DFT results

Within r²SCAN, Sr3ZrRhO7 (I4mm, no. 107) (remark: doubtful: it includes the strain energy of another functional's geometry) is found to have a ΔE_f of -2.73 eV atom⁻¹.
Mo3Ru3Ge2Si (P-6, no. 174) was studied in PET-OMat-S (machine-learned potential), where its ΔE_f equals -0.13 eV atom⁻¹.
A sheet of HfSSe was studied in r²SCAN, where its E_vac − E_CBM equals 5.09 eV.
SnSiO4 (P63mc, no. 186) was studied in MACE-MPA-0+D3(BJ) (machine-learned potential) (remark: without LO-TO splitting), where its maximum zone-center phonon frequency (no LO-TO splitting) equals 1097 cm-1.